DFT results

| crystal | system | theory | remark | Arrhenius activation energy of the reaction from the adsorbed state (250 °C) [eV] | log10 of the rate constant of the reaction from the adsorbed state in s⁻¹ (250 °C) | log10 of the forward rate per site in s⁻¹, ignoring the reverse reaction (250 °C) |
|---|---|---|---|---|---|---|
| amorphous HfO2 surface with an OH density of 6.7 nm⁻² | reaction [C5H7O2]* + HfCpCl3 → Cl* + [C5H7O2]Hf(C5H5)Cl2* (HfCpCl3 = trichloro(cyclopentadienyl)hafnium) at a full inhibitor layer of acetylacetone (enol) (bound by Hacac + OH* → C5H7O2* + H2O; 3.3 per nm²), 1.19 nm² surface unit cell, gas-phase pressure of 10 Pa | transition-state theory on rev-vdW-DF2//r2SCAN+rVV10 | not checked against measurements; from a constrained structure, not a true saddle; one patch of a glass that a learned potential made; the true top may be higher; with estimated vibrations | 1.43 | -1.8 | -11.7 |